Cu₂BaSb₂Se₆(010) [P1̄, triclinic], thickness t = 13.6 Å | r²SCAN | surface formation energy: 0.08 J/m^2
rock-salt ZrC, Cd-for-Zr substitution (CdZr), site fraction 1/16 | HSE06 | electronic density of states near the Fermi level (within about 0.4 eV): 0.188 states/eV per atom
Cd₄AsSe₂I(100) [I4̄2m, tetragonal], thickness t = 15.6 Å | HSE06 | calculated E_gap: 1.65 eV
AlCuAgSc [F4̄3m, cubic], neutral Ag-on-Al antisite (AgAl), supercell size: 32 atoms | HSE06 | electronic density of states near the Fermi level (within about 0.4 eV): 0.345 states/eV per atom
Sc₄Y₂AsS₅ [P1, triclinic] | vdW-DF2 | electronic density of states near the Fermi level (within about 0.4 eV): 0.525 states/eV per atom
FrAt [Pm3̄m, cubic] | LAK (remark: doubtful: it includes the strain energy of another functional's geometry) | E_f: -1.69 eV per atom
wurtzite MgSe [P63mc], Ir substituting for Mg, 4.17% Ir | LDA | calculated largest eigenvalue gap in the neighborhood of the Fermi level: 0.622 eV | calculated E_LUMO − E_HOMO: 0.622 eV [observed: undoped MgSe (zinc blende, F-43m): band gap = 4.05 eV (300 K)]
Mn₄CrW [F4̄3m, cubic], Cu-for-Cr substitution (CuCr), site fraction 1/4 | LDA (remark: doubtful: it includes the strain energy of another functional's geometry) | energy of substitution: 0.52 eV
RhTa(001) [Pmma, orthorhombic], thickness t = 9.6 Å | r²SCAN | electronic density of states near the Fermi level (within about 0.4 eV): 0.883 states/eV per atom
Ti₄CSb₂(001) [I4/mmm, tetragonal], thickness t = 14.0 Å | r²SCAN | electronic density of states near the Fermi level (within about 0.2 eV): 0.896 states/eV per atom
Ga₈TeSe₅S₂ [P3m1, trigonal], neutral S-on-Ga antisite (SGa) (site 7 of 8), 48-atom supercell, elemental reference states | r2SCAN+D3(BJ) | defect formation enthalpy ΔH_f: 2.62 eV
monoclinic WMgO₄, Y-for-Mg substitution (YMg), site fraction 1/4 | r²SCAN (remark: doubtful: differences from other cells or methods may come from unequal k-meshes, smearings or other settings) | maximum spin magnetic moment on a single atom: 0.291 Bohr magnetons
Sn₄CuCo [R3̄m, rhombohedral] | SevenNet-l3i5 (machine-learned potential) (remark: without LO-TO splitting) | top zone-centre optical mode: 138 cm⁻¹
ZnMgO₂(100) [Pmma, orthorhombic], thickness t = 6.4 Å | vdW-DF2 (remark: doubtful: it includes the strain energy of another functional's geometry) | surface formation energy: 0.64 J/m^2
Zn₂CdSe₃ [P3m1, trigonal], Ga-for-Zn substitution (GaZn) (site 1 of 2), site fraction 1/8 | PBEsol+D3 | calculated largest eigenvalue gap in the neighborhood of the Fermi level: 0.352 eV | calculated E_LUMO − E_HOMO: 0.000 eV
W₂VSi₆(110) [I4/mmm, tetragonal], thickness t = 6.7 Å | HSE06 (remark: doubtful: it includes the strain energy of another functional's geometry) | surface formation energy: 2.54 J/m^2